{"formula": "Ta2NbC3", "sg": "Immm, orthorhombic", "case": "neutral carbon vacancy defect (Vac_C)", "xc": "r2SCAN with the RPA's correction", "C vacancy formation energy with RPA correction [eV]": 0.71}